{"compound": "InGaZnO4 (R3m) with [Ce_Ga] = 7.7×10²⁰ cm⁻³ (6.25% of all Ga sites)", "system": "Ga/Zn layer-ordered crystal, periodic neutral dopants, pristine r2SCAN cell, no SOC", "method": "LAK on r2SCAN geometries", "remark": "not checked against measurements; its carriers are neither clearly free nor bound", "mean energy of the lowest majority-spin Ce f level in the conduction band (above the valence band edge) [eV]": 2.47, "bottom of the lowest majority-spin Ce f level in the conduction band (above the valence band edge) [eV]": 2.41, "top of the lowest majority-spin Ce f level in the conduction band (above the valence band edge) [eV]": 2.50, "filling of the lowest majority-spin Ce f level in the conduction band [%]": 89, "share on Ce of the lowest majority-spin Ce f level in the conduction band [%]": 85}
{"compound": "NF3 adsorbed on a free monolayer of MoS2, with one top S in 16 missing", "system": "coverage 0.72 per nm², intact", "method": "r2SCAN+rVV10", "remark": "at best metastable, as a reacted form is lower in r2SCAN+rVV10", "net QTAIM charge of the adsorbate [e]": -0.03, "change in vacuum level on adsorption [eV]": 0.02}
{"compound": "titanium disilicide", "space_group": "Cmcm", "system": "V_Si–P complex, lowest-energy Si site, P coordinated by 2 Si and 6 Ti, vacancy formation energy included, P referenced to P2 gas and Si to the pure element", "method": "r2SCAN", "remark": "not checked against measurements", "energy of solution ΔE_sol (ZPE not included) [eV]": -1.03, "dissolution energy including zero-point vibrational energy [eV]": -1.00}
{"compound": "gas-phase dissociative ionization e⁻ + SnCl(NMe2)2 → SnCl(NMe2) + NMe2⁺ (rearranged) + 2 e⁻", "method": "r2SCAN-D4//ωB97X-D3(BJ)", "remark": "not checked against measurements", "reaction threshold energy from thermochemistry at 0 K [eV]": 6.73}
{"compound": "InN (P63mc) with Te on 1.39% of the N sites (4.5×10²⁰ cm⁻³)", "system": "periodic array of neutral dopants, at the undoped r2SCAN lattice, no spin-orbit coupling", "method": "TASK on r2SCAN geometries", "remark": "not checked against measurements", "Fermi level position above the CBM [eV]": 1.171}
{"compound": "aqueous scission of the indium–oxygen bond in InCl2(H2O)-OIn(OH)2(H2O) (a molecular model for In2O3) by HF in the presence of H3O⁺", "system": "microsolvated by 3 additional waters, etchant at 1 mol L⁻¹ with its components already associated, alternative to the lowest-energy path found, new group first adds to the metal", "method": "ωB97M-V/SMD//B3LYP-D4", "remark": "this method missed its lab check; rough, as a constrained structure stands in for a saddle; a structure keeps a stray imaginary mode; the metal has fewer neighbors than in many solids, so may react far more easily than its film; the metal may hold too few waters; ωB97M-V's barriers on metals are below measured ones; forms with a further bridge, which can be much lower, were left out", "Gibbs energy of activation at 25 °C taken as the largest increase from the reactants or any preceding minimum [kJ/mol]": 53.8}
{"compound": "amorphous SiO2 with a surface OH density of 4.1 nm⁻²", "system": "band of the O-H stretch of hydrogen-bonded OH bonded to Si (the lower in wavenumber of 2 such; one mode per cell) at the reacting site after the step O-H* + O-Hf(OH)3* → (O)2Hf(OH)2* + H2O (earlier: HfCl4 binds at O-H and loses Cl as HCl, then H2O replaces the grafted group's Cl with OH, releasing HCl (three times)), 1.5 nm² supercell", "method": "rev-vdW-DF2", "remark": "such values missed their lab check in r2SCAN+rVV10; one small patch, and a learned potential made the glass; the product may have lower forms", "harmonic vibrational frequency [cm^-1]": 3136}
{"compound": "reactant complex of the gas-phase protolysis Cu(P(CH3)3)(acac) + CH3OH → Cu(P(CH3)3)(CH3O) + Hacac", "system": "singlet; Hacac: acetylacetone (enol), acac: acetylacetonate", "method": "PBE0-D3(BJ)//ωB97X-D3(BJ)", "remark": "not checked against measurements", "298 K enthalpy referenced to the isolated reactants [kJ/mol]": -46.5}
{"compound": "interstitial H in amorphous In-Y oxide (In:Y = 5:1)", "system": "Fermi level at the conduction band minimum, against ½H2", "method": "DD-PBE0", "remark": "a learned potential made the glass; not checked against measurements; some of its traps are shallow in r2SCAN, and may ionise in a larger cell", "standard deviation of the formation energy over sites, charge state -1 [eV]": 0.32}
{"compound": "a-HfO2, initially bare, after adding HCl at 7.5 nm⁻²", "system": "recoil ejection of H2O from the surface, H2O given 0.671 eV along the outward surface normal as one unit, without covalent bonds to the substrate, O 0.14 Å beneath the top atom, 1.19 nm² cell, T = 0 K, one MD run", "method": "r2SCAN molecular dynamics", "remark": "may be off, as the trajectory didn't conserve energy well; a learned potential made the glass", "m(H2O) within the atomic spheres at t = 20.8 fs [μ_B]": 0.00, "m(H2O) within the atomic spheres at t = 43.3 fs [μ_B]": 0.00, "m(H2O) within the atomic spheres at t = 71.8 fs [μ_B]": 0.00, "m(H2O) within the atomic spheres at t = 104.8 fs [μ_B]": 0.00}
{"compound": "sphalerite-structure Al0.67Sc0.33N:(Ca,Hf) with 4.17 at.% Ca and 4.17 at.% Hf relative to all cations", "system": "cell and ions relaxed to zero stress, single Al28Sc16Hf2Ca2N48 SQS cell", "method": "r2SCAN+rVV10", "remark": "not checked against measurements", "energy difference from the wurtzite phase, E − E_wurtzite [meV per formula unit]": 125.3}
{"compound": "SiO2/4H-SiC(1-100)", "system": "C atom (bonded to 4 Si at 1.84 to 1.92 Å; 3.1 Å from the defect's centre; 1.9 Å into the 4H-SiC from the interface) at a C vacancy (charge +2; 3.7 Å into the 4H-SiC from the interface) in a stack", "method": "HSE06 ΔSCF", "remark": "atoms' shifts narrowly missed their lab check; one small model of the interface", "C 1s binding energy shift with respect to the average in the interior of defect-free 4H-SiC [eV]": 1.26}
{"compound": "decomposition step of surface-bound cyclic CH2CH2CH2CH2CH2 to cyclic CH2CH2CH2CH2CH plus adsorbed H on Rh(100)", "method": "harmonic transition-state theory on RPBE//rev-vdW-DF2", "remark": "the reactant is unbound in this method, so this means little", "log10 of the forward rate coefficient in s⁻¹ at 200 °C": 6.5, "log10 of the forward rate coefficient in s⁻¹ at 300 °C": 7.6, "log10 of the forward rate coefficient in s⁻¹ at 400 °C": 8.4}
{"compound": "the first intermediate in the aqueous cleavage of the Si-Ge bond of SiH2(GeH3)-GeH3 (a cluster model of SiGe) by OH⁻", "system": "6 further explicit waters, etchant at 1 mol/L, associative path; at this point: adduct", "method": "B3LYP-D4/C-PCM", "r(Si–Ge_leaving) [angstrom]": 2.383, "Si–O bond distance (new bond) [angstrom]": 1.737, "bond angle between the newly attached and departing groups [°]": 103}
{"compound": "substitutional Mn on the Mo site at the (112)[1-10] symmetric tilt grain boundary of C11b MoSi2", "system": "solute coverage 1.22 atoms/nm²", "method": "PBEsol", "remark": "not checked against measurements", "segregation energy at the most favorable site relative to the corresponding bulk MoSi2 site, negative if segregating [eV]": -0.22}
{"compound": "AlTi2N", "space_group": "P63/mmc", "system": "Cr diffusion via vacancies, substitutional on the Al site, paired with V_Al", "method": "PBEsol on r2SCAN geometries", "remark": "not checked against measurements", "binding energy of the solute–vacancy pair (positive values mean binding) [eV]": -0.04}